First-principles data

We ran r2SCAN+rVV10 on a surface O atom (bonded to H and Hf, and to Al of the adsorbate; 0.2 Å below the adsorbate-free surface's top heavy atom) beside the adsorbed product of the step O-H* + AlMe3 → O-AlMe2* + CH4 on (1̄11) face of monoclinic-phase HfO₂ hydroxylated to 2.3 terminal and 2.3 bridging OH nm⁻² with 2.3 coadsorbed H₂O nm⁻² (coverage 0.76 × 10¹⁴ cm⁻²) (remark: the product may have lower forms) and found that its O-H bond distance is 0.96 Å, its O-Hf bond distance is 2.18 Å and its length of the O-Al bond to the adsorbed species is 1.85 Å.

When a surface O atom (bonded to H and Si, and to Ga of the adsorbate; donating an H bond to O; 0.1 Å below the adsorbate-free surface's top heavy atom) beside the adsorbed product of the step O-GaCl2* + Sb(SiMe3)3 → O-GaCl(Sb(SiMe3)2)* + SiMe3Cl (earlier: GaCl3 monomer binds at O-H and loses Cl as HCl) on (101)-oriented α-cristobalite SiO₂ with a single-silanol surface concentration of 4.9 × 10¹⁴ cm⁻² (coverage 0.61 × 10¹⁴ cm⁻²) is calculated with r2SCAN+rVV10 (remark: the product may have lower forms), the O-H bond distance is 0.98 Å, the O-Si bond distance is 1.68 Å, the length of the O-Ga bond to the adsorbed species is 2.13 Å and the hydrogen-bond distance from the donated H to the O acceptor is 2.13 Å.

When a surface O atom (bonded to H and 3 Zn; level with the adsorbate-free surface's top heavy atom) beside reacted HCl (split into Cl (on Zn) and H (on O)) on bare wurtzite ZnO(10-10) (coverage 0.75 per nm²) is calculated with r2SCAN+rVV10 (remark: other products may be lower), the O-H bond distance is 0.97 Å, the length of the shortest oxygen–zinc bond is 2.01 Å and the max. O-Zn bond distance is 2.08 Å.

When a surface O atom (bonded to H and 2 Al, and to Ni of the adsorbate; donating 2 H bonds to O; 0.1 Å above the adsorbate-free surface's top heavy atom) beside the adsorbed product of the step Ni(CO)4 → Ni(CO)3* + CO on hydroxylated α-Al2O3(0001), with 15.3 bridging OH per nm² (coverage 0.73 per nm²) is calculated with r2SCAN+rVV10 (remark: the product may have lower forms), the O-H bond distance is 0.98 Å, the length of the shortest oxygen–aluminum bond is 1.86 Å, the max. O-Al bond distance is 2.02 Å, the length of the O-Ni bond to the adsorbed species is 2.12 Å and the closest H···O contact among donated hydrogen bonds is 2.03 Å.